When MgGa2O4 (No. 74) is calculated with r2SCAN meta-GGA, the calculated density is 5.30 g/cm^3, the decomposition energy (negative if stable) is 7 meV atom⁻¹ and the crystal binding energy relative to isolated atoms is 5.06 eV per atom. In experiments on MgGa2O4 (spinel, Fd-3m), the density is 5.317 g/cm³ (single crystal, X-ray density).